We ran DFT (r2SCAN) on the (101) facet of Ir3Co [No. 139] (outermost layer Ir, subsurface Ir and Ir and, on the other side, outermost layer Co, subsurface Ir) and found that its mean E_surf is 2.97 J m-2 and its average tensile surface stress (τ_11 + τ_22)/2 is 2.3 N/m.
When the (001) facet of RuNiLaB2 [No. 119] (outermost layer B, subsurface NiRu and, on the other side, outermost layer La, subsurface B) is calculated with DFT (r2SCAN), the mean E_surf is 1.60 J m-2 and the average tensile surface stress (τ_11 + τ_22)/2 is -0.2 N/m.
We ran DFT (r2SCAN) on the (001) facet of SnPd5Si [No. 123] (outermost layer 2 Pd, subsurface Si and, on the other side, outermost layer PdSn, subsurface 2 Pd) and found that its mean E_surf is 1.44 J m-2 and its average tensile surface stress (τ_11 + τ_22)/2 is 2.2 N/m.
We ran DFT (r2SCAN) on the (001) facet of AlGa2PtLa [No. 44] (outermost layer La, subsurface Ga and, on the other side, outermost layer Pt, subsurface GaAl) and found that its mean E_surf is 1.49 J m-2 and its average tensile surface stress (τ_11 + τ_22)/2 is 0.5 N/m.
When the (001) facet of Nb3CaO8 [No. 8] (outermost layer O, subsurface 2 O and, on the other side, outermost layer 2 O, subsurface CaNbO) is calculated with DFT (r2SCAN), the mean E_surf is 0.71 J m-2 and the average tensile surface stress (τ_11 + τ_22)/2 is 3.1 N/m.
When the (102) surface of Ag2BeSnSe4 [I-4] (ending in Se over Ag2BeSnSe2) is calculated with r²SCAN+rVV10, the mean E_surf is 0.56 J m-2, the E_SS − E_V (filled surface states) is 0.31 eV and the average tensile surface stress (τ_11 + τ_22)/2 is 0.4 N/m.
When the (001) facet of In3ZnLa4 [No. 123] (outermost layer In, subsurface La, In, La and Zn and, on the other side, outermost layer La, subsurface In, La and Zn) is calculated with DFT (r2SCAN), the mean E_surf is 1.14 J m-2 and the average tensile surface stress (τ_11 + τ_22)/2 is 0.5 N/m.
When the (21-34) facet of SrBaSeS [No. 160] (outermost layer SrBaSeS, subsurface SrBaSeS) is calculated with r²SCAN+rVV10, the mean E_surf is 0.71 J m-2, the E_SS − E_V (filled surface states) is 0.15 eV and the average tensile surface stress (τ_11 + τ_22)/2 is 0.4 N/m.
We ran r²SCAN+rVV10 on the (001) facet of Bi2AlIn [No. 122] (outermost layer half a layer of InAl, subsurface 2 Bi) and found that its mean E_surf is 0.67 J m-2 and its average tensile surface stress (τ_11 + τ_22)/2 is 0.9 N/m.
When the (110) facet of Na2CsSi17 [No. 227] (outermost layer Si, subsurface 3 Si and, on the other side, outermost layer CsNaSi5, subsurface Si) is calculated with DFT (r2SCAN), the mean E_surf is 0.90 J m-2 and the average tensile surface stress (τ_11 + τ_22)/2 is -0.2 N/m.
When the (011) facet of Nb4TaC5 [No. 71] (outermost layer half a layer of Nb, subsurface C, Nb, C, Nb, C and Nb and, on the other side, outermost layer half a layer of Nb, subsurface C and Ta) is calculated with DFT (r2SCAN), the mean E_surf is 2.29 J m-2 and the average tensile surface stress (τ_11 + τ_22)/2 is 1.3 N/m.
When the (211) facet of Cu2LaO4 [No. 88] (outermost layer O, subsurface LaO and, on the other side, outermost layer Cu, subsurface O) is calculated with DFT (r2SCAN), the mean E_surf is 1.09 J m-2 and the average tensile surface stress (τ_11 + τ_22)/2 is 2.1 N/m.